[rVV10] RhClIBr (C2): effective mass of electrons = 0.99 m_0
[r2SCAN] Pb2GeO4 (P1): effective mass of electrons = 0.80 m_0
[PBEsol+D3(BJ)] Ca3BPO3 (P63/mmc) (remark: doubtful): effective mass of electrons = 0.98 m_0
[PBEsol] Ba-In-Bi compound BaInBi (P3m1): effective mass of electrons = 0.16 m_0
[r2SCAN] NaBTiO4 (I-4) (remark: doubtful): effective mass of electrons = 4.49 m_0
[N12] La2YCu3O6 (lanthanum yttrium copper oxide) (C2/m) (remark: doubtful): effective mass of electrons = 1.13 m_0
[r2SCAN] ScGaAl2N4 (scandium gallium aluminum nitride) (P4mm) (remark: doubtful): effective mass of electrons = 0.28 m_0
[r2SCAN+D3(BJ)] Nb3VO10 (niobium vanadium oxide) (Pm): effective mass of electrons = 2.19 m_0
[LMBJ] Sc2In3Ga3N8 (P3m1): effective mass of electrons = 0.31 m_0
[SCAN+rVV10] W2MoS5Se (Cm) (remark: doubtful): effective mass of electrons = 0.62 m_0
[rVV10] Ag2N2C2SO (Pm): effective mass of electrons = 0.76 m_0
[r2SCAN] MgPb2Sn2Se5 (magnesium lead tin selenide) (Imm2) (remark: doubtful: the gap is so narrow that the bands may be inverted): effective mass of electrons = 0.19 m_0
[r2SCAN] Na2In3Br2Cl3 (Cm) (remark: doubtful): effective mass of electrons = 0.46 m_0
[rVV10] CdHgSb4S8 (C2/m): effective mass of electrons = 0.26 m_0
[r2SCAN] BaSrAg2S2Se (Cm): effective mass of electrons = 0.29 m_0
[PBEsol] Cu2POF5 (Imm2): effective mass of electrons = 0.67 m_0
[r2SCAN+D3(BJ)-ATM] Cs2KLa3Te3Se3 (P1) (remark: doubtful): effective mass of electrons = 0.64 m_0
[TASK] Sc2In3N5 (scandium indium nitride) (Imm2): effective mass of electrons = 0.31 m_0
[r2SCAN+D3(BJ)] LiZn2ScO4 (I-42m): effective mass of electrons = 0.41 m_0
[r2SCAN] K2Na2ZrS3Se (Cm): effective mass of electrons = 0.79 m_0
[PBEsol] Ba2MgSeO6 (Fm-3m): effective mass of electrons = 0.28 m_0
[PBEsol] SrZrP2O8 (P-3): effective mass of electrons = 0.76 m_0
[PBEsol] YSbO4 (P21/c): effective mass of electrons = 0.42 m_0
[PBEsol] CsScSe2 (R-3m): effective mass of electrons = 0.50 m_0